First-principles data

[r2SCAN] Ru at the Σ3 (111)[1-10] symmetric tilt grain boundary in bcc Mo, one solute atom per 0.69 nm² (remark: this method missed its lab check): segregation energy from a substitutional site in bulk Mo (negative if bound) (most stable site) = -1.18 eV